Task: estimate the HSE06 on r²SCAN geometries result for a Ga atom (neighbours O at 1.83, 1.84, 1.88 and 1.92 Å; nearest metal Ga at 3.10 Å; 4.45 Å from the defect) at an O vacancy holding one H (charge 0; as H on metal; the missing O was bonded to 2 Ga and 1 Zn; nearest metals Ga at 1.8 Å, Ga at 2.0 Å, Zn at 2.1 Å, Ga at 2.9 Å and Ga at 3.6 Å) in amorphous In-Ga-Zn oxide (In:Ga:Zn = 1:4:1) (remark: a learned potential made the glass; it may ionize in a larger cell; this form is never the stable one in HSE06).
Answer: spin-up minus spin-down s-electron count in the atomic PAW sphere 0.009 electrons, p-orbital spin population in the atom's PAW sphere 0.006 electrons and d-orbital spin population in the atom's PAW sphere 0.001 electrons

Q: What does HSE06 on r²SCAN geometries give for an O atom (neighbours Ga at 1.82 Å (which has 4 O), Zn at 1.88 Å (4 O), Zn at 1.93 Å (4 O); 2.53 Å from the defect) at an O vacancy holding two H (charge +1; as two H on metals; the missing O was bonded to 2 Ga and 1 Zn; nearest metals Ga at 2.0 Å, Zn at 2.0 Å, Ga at 2.4 Å, Zn at 3.1 Å and Ga at 3.2 Å) in amorphous Ga-Zn oxide (Ga:Zn = 1:1) (remark: a learned potential made the glass; the structure isn't a minimum in HSE06; this form is never the stable one in HSE06)?
A: The spin-up minus spin-down s-electron count in the atomic PAW sphere is 0.003 electrons and the p-orbital spin population in the atom's PAW sphere is 0.060 electrons.

Q: What does HSE06 on r²SCAN geometries give for an H atom (neighbours Zn at 1.74 Å (which has 3 O), In at 1.94 Å (3 O); nearest O at 3.05 and 3.08 Å) at an O vacancy holding one H (charge 0; as H on metal; the missing O was bonded to 2 In and 2 Zn; nearest metals In at 1.8 Å, In at 2.2 Å, Zn at 2.3 Å, Zn at 2.5 Å and Ga at 4.0 Å) in amorphous InGaZnO4 of low density (5.24 g/cm³) (remark: a learned potential made the glass; this form is never the stable one in HSE06)?
A: The spin-up minus spin-down s-electron count in the atomic PAW sphere is 0.036 electrons.

Q: What does r²SCAN give for a Zn atom (neighbours O at 1.89, 1.93, 2.01 and 2.01 Å; nearest metal Ga at 2.81 Å; 4.57 Å from the defect) at an O vacancy (charge +1; the missing O was bonded to 2 Ga and 1 Zn; nearest metals Ga at 1.7 Å, Ga at 1.8 Å, Zn at 2.6 Å, Zn at 3.2 Å and Ga at 3.3 Å) in amorphous oxide with a metal composition of In:Ga:Zn = 1:3:6 (remark: a learned potential made the glass; this form is never the stable one in HSE06)?
A: The spin-up minus spin-down s-electron count in the atomic PAW sphere is 0.002 electrons, the p-orbital spin population in the atom's PAW sphere is 0.002 electrons and the d-orbital spin population in the atom's PAW sphere is 0.002 electrons.

Task: estimate the LAK on r²SCAN geometries result for a Ga atom (neighbours O at 1.82, 1.83 and 1.86 Å; nearest metal Ga at 3.03 Å; 1.84 Å from the defect) with the most spin in its sphere at an O vacancy (charge +1; the missing O was bonded to 3 Ga; nearest metals Ga at 1.7 Å, Ga at 1.8 Å, Ga at 1.9 Å, Zn at 3.5 Å and Zn at 3.5 Å) in amorphous oxide with a metal composition of In:Ga:Zn = 1:3:2 (remark: a learned potential made the glass; this form is never the stable one in HSE06).
Answer: spin-up minus spin-down s-electron count in the atomic PAW sphere 0.054 electrons, p-orbital spin population in the atom's PAW sphere 0.085 electrons and d-orbital spin population in the atom's PAW sphere 0.010 electrons

Task: estimate the LAK on r²SCAN geometries result for a Zn atom (neighbours O at 1.89, 1.92 and 1.95 Å; nearest metal Zn at 2.77 Å; 1.81 Å from the defect) at an O vacancy (charge +1; the missing O was bonded to 1 In, 1 Ga and 2 Zn; nearest metals Zn at 1.8 Å, Zn at 1.8 Å, In at 2.6 Å, Ga at 2.9 Å and Zn at 3.5 Å) in amorphous oxide with a metal composition of In:Ga:Zn = 5:1:6 (remark: a learned potential made the glass; it may ionize in a larger cell; this form is never the stable one in HSE06).
Answer: spin-up minus spin-down s-electron count in the atomic PAW sphere 0.039 electrons, p-orbital spin population in the atom's PAW sphere 0.048 electrons and d-orbital spin population in the atom's PAW sphere 0.007 electrons

Q: What does HSE06 on r²SCAN geometries give for an In atom (neighbours O at 2.07, 2.10 and 2.14 Å; nearest metal Ga at 2.98 Å; 2.22 Å from the defect) with the most spin in its sphere at an O vacancy holding one H (charge 0; as H on metal; the missing O was bonded to 2 In and 2 Ga; nearest metals Ga at 1.9 Å, Ga at 2.1 Å, In at 2.2 Å, In at 2.6 Å and Ga at 3.4 Å) in amorphous ternary oxide containing indium and gallium in a mole ratio of 2 to 1 (remark: a learned potential made the glass; it may ionize in a larger cell; this form is never the stable one in HSE06)?
A: The spin-up minus spin-down s-electron count in the atomic PAW sphere is 0.166 electrons, the p-orbital spin population in the atom's PAW sphere is 0.077 electrons and the d-orbital spin population in the atom's PAW sphere is 0.011 electrons.

Task: estimate the r²SCAN result for a Zn atom (neighbours O at 1.91, 1.94, 1.97 and 2.05 Å; nearest metal Zn at 3.20 Å; 2.34 Å from the defect) at interstitial H (charge 0; as H on metal; nearest metals Zn at 1.7 Å, Ga at 2.0 Å, Zn at 2.3 Å, Ga at 2.5 Å and Ga at 3.4 Å) in amorphous oxide with a metal composition of In:Ga:Zn = 1:1:2 (remark: a learned potential made the glass; the structure isn't a minimum in HSE06; this form is never the stable one in HSE06).
Answer: spin-up minus spin-down s-electron count in the atomic PAW sphere -0.003 electrons, p-orbital spin population in the atom's PAW sphere -0.003 electrons and d-orbital spin population in the atom's PAW sphere 0.002 electrons